Simulation summary

crystal & case & functional & remark & result \\
\hline
unsupported (001) nanosheet comprising 6 cationic layers of t-HfO$_2$ (P42/nmc) & indexed with a = 3.6 Å, b = 3.6 Å, c = 5.2 Å, coverage of 2 HCl per 25 Å² on each surface & r2SCAN+rVV10 & not checked against measurements & surface energy γ (mean of both faces, relative to the crystal and free HCl at 0 K) -0.15 J/m^2; total energy referenced to the bulk monoclinic (P21/c) crystal and isolated HCl molecules at T = 0 K 88.0 meV per cation; parent-crystal ΔE vs. bulk monoclinic (P21/c) 127.8 meV per cation; adsorption energy per HCl relative to the bare film (negative if favorable) -1.527 eV \\
unsupported (110) nanosheet comprising 6 cationic layers of t-ZrO$_2$ (P42/nmc) & indices based on a 3.6 × 3.6 × 5.2 Å unit cell, -3% in-plane biaxial strain, no adsorbates & LDA on r2SCAN+rVV10 geometries & not checked against measurements; it may have no barrier to the lower form; only metastable & surface energy γ (mean of both faces, relative to the equally strained crystal) 2.00 J/m^2; energy relative to the unstrained bulk monoclinic (P21/c) phase 586.2 meV per cation; vacuum-level difference ΔE$_{vac}$ between the two sides (absolute value) 0.00 eV \\